DFT results

HSE06//r2SCAN+rVV10 run on initially bare bixbyite Y2O3(111) surface at an adsorbed HBr coverage of 1.5 nm⁻², surface area of 1.94 nm² per cell finished: E_v of the slab's upper half relative to E_vac = -6.99 eV, E_CBM − E_vac for the slab's top half = -1.64 eV
HSE06//r2SCAN+rVV10 run on 26.5 O per nm² adsorbed on fully H-capped Ge(110) (one H on every topmost Ge), surface area of 1.36 nm² per cell (remark: a rebuilt layer, which a real surface needn't reach; r2SCAN+rVV10 missed its lab check on level shifts) finished: E_v of the slab's upper half relative to E_vac = -6.69 eV, E_CBM − E_vac for the slab's top half = -4.63 eV
HSE06//r2SCAN+rVV10 run on hydroxylated α-Al2O3(1-102), with 4.1 terminal OH and 4.1 bridging OH per nm², after replacing 8.2 OH per nm² by Cl, surface area of 1.22 nm² per cell (remark: a rebuilt layer, which a real surface needn't reach; the starting surface has a lower form) finished: E_v of the slab's upper half relative to E_vac = -8.84 eV, E_CBM − E_vac for the slab's top half = -2.52 eV
HSE06//r2SCAN+rVV10 run on Cl-covered Si(111) at 10.4 Cl atoms/nm², starting from the clean (2×2) reconstruction with adatoms and rest atoms, surface area of 1.53 nm² per cell (remark: a rebuilt layer, which a real surface needn't reach; r2SCAN+rVV10 missed its lab check on level shifts) finished: E_v of the slab's upper half relative to E_vac = -6.41 eV, E_CBM − E_vac for the slab's top half = -4.79 eV
HSE06//r2SCAN+rVV10 run on HCl-modified AlN(0001) (8.0 HCl adsorbed per nm², top Al initially 75% NH2-capped and 25% NH3-capped), surface area of 1.00 nm² per cell (remark: the polar slab has an unscreened field) finished: E_v of the slab's upper half relative to E_vac = -6.90 eV
HSE06//r2SCAN+rVV10 run on diamond(111), with one H on each top C atom, after replacing 13.7 H per nm² by Cl, surface area of 0.88 nm² per cell (remark: r2SCAN+rVV10 missed its lab check on level shifts; this coverage is unstable against its neighbours, or a lower structure was missed) finished: E_v of the slab's upper half relative to E_vac = -6.54 eV, E_CBM − E_vac for the slab's top half = -4.06 eV
r2SCAN+rVV10 run on GaN(10-10) whose top Ga and N atoms carry one OH and one H respectively, after Br has displaced 6.1 OH per nm², surface area of 0.99 nm² per cell finished: E_v of the slab's upper half relative to E_vac = -6.28 eV, E_CBM − E_vac for the slab's top half = -4.62 eV